1. Hf2ZrTaSe8 [P2/m]: PBE+D3(BJ) formation energy -1.18 eV/atom
2. KTl2Bi [Fm-3m]: SevenNet-0 (machine-learned potential) (remark: without LO-TO splitting) top zone-centre optical mode 97 1/cm